Computed values

optB88-vdW//rev-vdW-DF2 predicts that the reaction Ru(Me-amd)2(CO)2* → Ru(Me-amd)2(CO)* + CO* on Ru(0001) precovered with 3.8 NH per nm² (1.59 nm² cell, Me-amd: N,N'-dimethylacetamidinate) (remark: the same calculation in rev-vdW-DF2 missed its lab check on clean surfaces' barriers; the clean surface was searched harder than the layer; it binds differently on the clean surface) has a coverage-induced shift of the transition-state energy from its clean-surface value, both relative to the gas phase of 1.06 eV.
r²SCAN+rVV10//rev-vdW-DF2 gives the reaction HI* → H* + I* on Mo(110) precovered with 10.7 F per nm² (1.12 nm² cell) (remark: the same calculation in rev-vdW-DF2 missed its lab check on clean surfaces' barriers; the layer has a lower arrangement that the search missed; the layer rearranges into a higher form than its reference, and a lower one may exist; the saddle is mainly another motion than the bond's breaking; the clean surface's value is doubtful) a coverage-induced shift of the transition-state energy from its clean-surface value, both relative to the gas phase of 0.41 eV.
RPBE//rev-vdW-DF2 gives HCOOH(a) → CHOH(a) + O(a) on Ir(111) precovered with 1.9 hexafluoroacetylacetonato ligands/nm² (1.61 nm² cell, hfac: hexafluoroacetylacetonate) (remark: the clean surface's cell may differ in width) a coverage-induced shift of the transition-state energy from its clean-surface value, both relative to the gas phase of 0.58 eV.
r²SCAN+rVV10//rev-vdW-DF2 predicts that the reaction Ti(N(CH3)2)4* → Ti(CH3NCH2)(N(CH3)2)3* + H* on Si-terminated C54-TiSi2(111) precovered with 13.2 H per nm² (1.82 nm² cell) (remark: the same calculation in rev-vdW-DF2 missed its lab check on clean surfaces' barriers; the layer has a lower arrangement that the search missed; the surface itself rearranges; counts from the reactant's rearranged layer; the search may have missed a lower arrangement of the layer; may include a further rebuilding of the surface) has a coverage-induced shift of the transition-state energy from its clean-surface value, both relative to the gas phase of 0.13 eV.
RPBE//rev-vdW-DF2 predicts that the reaction Rh(acac)(cod)* → Rh(cyclo[CH2CH2CHCHCH2CHCHCH])(acac)* + H* on Rh(211) precovered with 5.6 Al per nm² (1.78 nm² cell, acac: acetylacetonate, cod: 1,5-cyclooctadiene) (remark: the clean surface was searched harder than the layer; it binds differently on the clean surface) has a coverage-induced shift of the transition-state energy from its clean-surface value, both relative to the gas phase of 1.06 eV.